Computed values

PET-OMAD-S (machine-learned potential) run on La2RhIn8 (space group Cmmm), mercury dopant on an indium site (site 1 of 3), 1/24 substitution finished: substitutional energy = -0.1 eV